Simulation summary

| formula | symmetry | system | functional | remark | result |
|---|---|---|---|---|---|
| trigonal Cu₂InGaO₄ | P-3m1, no. 164 | fixed Cu₂InAlO₄ cell | GW (G0W0@PBE) | - | calculated VBM–CBM gap 1.55 eV |
| rhombohedral MgCd₄Se₃Te₂ | R3m, no. 160 | - | PBE+D4 | doubtful: it includes the strain energy of another functional's geometry | E_form -0.58 eV/atom |
| rhombohedral AlGa₄P₃As₂ | R3m, no. 160 | - | PET-OMat-S (machine-learned potential) | - | elastic stiffness coefficient c44 38.90 GPa |
| InGaS3 | R-3 | +1.5% uniaxial strain along [0001] | MACE-MPA-0 (machine-learned potential) | - | mean atomic volume 20.8 Å³ per atom |
| trigonal ordered VS₀.₅Se₁.₅ | P3m1, no. 156 | fixed W₂SSe₃ cell | PBE+D3(BJ) | - | net magnetization 0.29 μB per atom |
| monoclinic NaMg₄LaSb₄ | P2/m, no. 10 | - | DFT-PBEsol | - | reciprocal of the direction-averaged inverse hole effective mass 0.238 m0; G_VRH 24.36 GPa; isotropic Young's modulus in the Voigt–Reuss–Hill (VRH) scheme 60.96 GPa |
| SnSiSe4 | I-4 | - | MACE-MPA-0 (machine-learned potential) | - | elastic stiffness coefficient c44 13.72 GPa; VRH Poisson's ratio 0.237; vL (polycrystal) 2.561 km s⁻¹; polycrystalline transverse sound velocity 1.503 km s⁻¹; θD from elastic constants 159.0 K |
| orthorhombic Sn₃MgO₄ | Amm2, no. 38 | +1.6% biaxial (001) strain at constant perpendicular cell length | DFT (LDA) | - | calculated VBM–CBM gap 0.99 eV |
| Ti₂S₂SeTe | - | nanosheet | DFT-r2SCAN | doubtful | mean density of states in a window of roughly ±0.2 eV centred on EF 0.263 states/eV per atom |
| rhombohedral AgNCO | R3m, no. 160 | fixed NaNCO cell | DFT (LDA) | - | conduction-band effective mass 0.70 m0 |
| Zr3N4 | I-43d | - | DFT-PBEsol | - | E_form -1.46 eV/atom |
| Pt2Pd2GeSi3 | Pm | - | PET-OMAD-S (machine-learned potential) | - | mean atomic volume 15.0 Å³ per atom |
| InGa2N3 | Imm2 | - | DFT-PBEsol | - | calculated minimum vertical band gap 0.686 eV |
| orthorhombic Sr₂ScNbO₆ | Amm2, no. 38 | - | DFT-PBE | - | reciprocal of the direction-averaged inverse hole effective mass 1.530 m0 |
| rhombohedral YTlO₃ | R32, no. 155 | - | DFT-PBE | - | conduction-band effective mass 0.26 m0 |
| tetragonal InAgO | P4₂22, no. 93 | - | MACE-MPA-0 (machine-learned potential) | - | mean atomic volume 21.2 Å³ per atom |
| monoclinic PbSbS₂Br | C2/m, no. 12 | - | WC | - | mean atomic volume 28.1 Å³ per atom |
| MnB2 | P6/mmm | - | DFT-r2SCAN | not the ground state; doubtful | lowest q = 0 optical phonon frequency ν_opt (minus sign if imaginary) 338.8 1/cm |
| rhombohedral BaCaF₂I₂ | R3m, no. 160 | - | PBE+D3 | - | E_form -3.10 eV/atom |
| monoclinic AuScBr₄ | C2/m, no. 12 | - | PET-OMat-S+D3(BJ) (machine-learned potential) | - | mean atomic volume 29.2 Å³ per atom |
| Mn2Cu3 | C2/m | +3% biaxial strain in the (001) plane | TPSS | - | mean density of states in a window of roughly ±0.2 eV centred on EF 0.683 states/eV per atom; spin polarisation in the vicinity of the Fermi level -39.69 %; maximum site-projected spin moment 3.232 μ_B |
| Sn3C2Ge | I-4m2 | - | PET-MAD-S 1.6 (machine-learned potential) | without LO-TO splitting | maximum zone-center phonon frequency (no LO-TO splitting) 576 1/cm |
| C15 ScAl2 | Fd-3m | - | PET-OMAD-S (machine-learned potential) | without LO-TO splitting | maximum zone-center phonon frequency (no LO-TO splitting) 467 1/cm |
| hexagonal VMoN₂ | P-6m2, no. 187 | - | PET-OMAD-S (machine-learned potential) | without LO-TO splitting | maximum zone-center phonon frequency (no LO-TO splitting) 622 1/cm |